Relaxed structures from a DFT study of K on Ga's site in GaN (P63mc)

They can include metastable forms, forms that only their symmetry keeps from distorting, and reference structures, such as a clean host or a free molecule. Many lattices were held, and may come from another functional. Learned potentials proposed many of the starting structures, and made any amorphous part.

A supercell with the defect (77 Ga, 1 K and 78 N atoms, charge +1, net moment 3 μB), relaxed in HSE06:
156
Lattice="11.1438 -2.7574 5.1846 -1.592 -8.2721 10.3692 6.3679 -5.5148 -10.3692" pbc="T T T"
N 7.97 -6.432 -8.424
Ga 6.372 -7.335 -7.806
N 6.376 -7.321 -5.855
N 9.555 -7.353 -5.827
N 12.737 -7.351 -5.827
N 4.772 -4.595 -5.811
Ga 6.415 -9.165 -5.301
Ga 4.778 -6.432 -5.2
Ga 7.974 -6.42 -5.196
Ga 11.147 -6.434 -5.186
N 6.772 -8.963 -3.385
N 9.608 -9.18 -3.238
N 12.747 -9.181 -3.24
N 15.923 -9.184 -3.246
N 4.781 -6.452 -3.231
N 8.005 -6.384 -3.239
N 11.154 -6.422 -3.233
N 3.191 -3.696 -3.226
N 6.371 -3.678 -3.229
Ga 8.079 -10.147 -2.575
Ga 11.181 -10.113 -2.594
Ga 14.335 -10.096 -2.619
K 4.776 -9.933 -2.569
Ga 15.904 -7.36 -2.575
Ga 9.575 -7.341 -2.593
Ga 12.737 -7.346 -2.595
Ga 6.424 -7.234 -2.572
Ga 4.783 -4.588 -2.592
Ga 7.981 -4.556 -2.588
N 14.324 -10.079 -0.668
N 6.369 -12.876 -0.638
N 7.962 -10.112 -0.636
N 11.147 -10.11 -0.639
N 3.184 -7.356 -0.64
N 6.368 -7.357 -0.637
N 9.551 -7.351 -0.64
N 12.73 -7.341 -0.642
N 4.779 -4.609 -0.641
N 7.958 -4.595 -0.64
N 11.141 -4.587 -0.636
N 3.194 -1.847 -0.639
N 4.774 -10.113 -0.187
Ga 14.281 -11.924 -0.117
Ga 7.952 -11.96 0.005
Ga 11.127 -11.951 -0.012
Ga 9.568 -9.183 0.006
Ga 12.729 -9.172 -0.011
Ga 4.777 -6.433 0.017
Ga 7.973 -6.42 0.01
Ga 11.142 -6.421 0
Ga 14.324 -6.434 0.007
Ga 3.19 -3.679 -0.004
Ga 6.368 -3.677 0
Ga 1.603 -0.934 -0.009
Ga 4.772 -12.05 0.055
Ga 6.451 -9.15 0.086
N 13.924 -11.72 1.799
N 11.084 -11.938 1.945
N 12.692 -9.142 1.946
N 1.596 -6.436 1.942
N 3.19 -3.678 1.945
N 9.55 -14.709 1.953
N 4.769 -11.969 1.996
N 7.941 -11.943 1.956
N 3.161 -9.181 2.008
N 6.38 -9.185 2.01
N 9.54 -9.186 1.954
N 4.773 -6.441 1.962
N 7.945 -6.45 1.956
N 11.126 -6.427 1.952
N 6.361 -3.684 1.952
N 9.516 -3.725 1.956
Ga 6.37 -12.876 2.607
Ga 9.514 -12.877 2.592
Ga 12.615 -12.905 2.606
Ga 4.769 -10.117 2.605
Ga 7.971 -10.117 2.619
Ga 11.123 -10.101 2.592
Ga 14.277 -9.989 2.609
Ga 3.178 -7.338 2.62
Ga 6.363 -7.343 2.624
Ga 9.544 -7.348 2.597
Ga 12.714 -7.313 2.596
Ga 1.605 -4.6 2.566
Ga 4.774 -4.597 2.59
Ga 7.943 -4.616 2.596
Ga 11.137 -4.588 2.584
Ga 6.362 -1.85 2.588
Ga 3.186 -1.844 2.587
N 14.32 -15.63 4.543
N 9.547 -12.87 4.543
N 12.732 -12.869 4.545
N 11.142 -10.11 4.544
N 12.733 -7.347 4.548
N 1.62 -4.606 4.514
N 4.782 -4.597 4.54
N 11.145 -4.595 4.545
N 6.373 -12.859 4.552
N 1.59 -10.115 4.56
N 4.774 -10.112 4.551
N 7.968 -10.109 4.56
N 3.186 -7.35 4.561
N 6.367 -7.35 4.566
N 9.551 -7.351 4.55
N 7.953 -4.605 4.55
Ga 12.736 -14.716 5.191
Ga 4.777 -11.947 5.186
Ga 7.963 -11.945 5.191
Ga 11.124 -11.946 5.189
Ga 3.183 -9.193 5.188
Ga 6.366 -9.195 5.183
Ga 9.553 -9.183 5.194
Ga 12.721 -9.179 5.185
Ga 1.588 -6.436 5.182
Ga 4.774 -6.429 5.19
Ga 7.962 -6.437 5.196
Ga 11.139 -6.429 5.187
Ga 3.2 -3.676 5.173
Ga 6.369 -3.675 5.177
Ga 9.545 -3.686 5.171
Ga 14.241 -11.906 5.269
N 12.738 -14.701 7.142
N 7.974 -11.933 7.136
N 11.144 -11.948 7.134
N 3.19 -9.198 7.139
N 6.366 -9.197 7.129
N 9.559 -9.182 7.149
N 1.59 -6.439 7.141
N 4.77 -6.431 7.139
N 11.144 -6.431 7.149
N 7.962 -6.436 7.156
Ga 9.554 -12.859 7.782
Ga 12.715 -12.874 7.804
Ga 1.608 -10.13 7.777
Ga 4.779 -10.11 7.777
Ga 7.962 -10.101 7.772
Ga 11.15 -10.112 7.774
Ga -0.011 -7.399 7.763
Ga 3.184 -7.367 7.774
Ga 6.354 -7.365 7.752
Ga 9.555 -7.354 7.789
N 4.772 -10.114 9.731
N 7.943 -10.113 9.709
N 11.162 -10.117 9.71
N 3.172 -7.355 9.727
N 6.339 -7.364 9.699
N 9.553 -7.342 9.79
Ga 7.957 -11.942 10.378
Ga 11.144 -11.947 10.382
Ga 3.185 -9.195 10.368
Ga 6.367 -9.197 10.36
Ga 9.553 -9.245 10.384
N 9.55 -9.455 12.246
N 11.172 -12.002 12.328
N 6.363 -9.196 12.321
Ga 7.965 -10.152 12.944
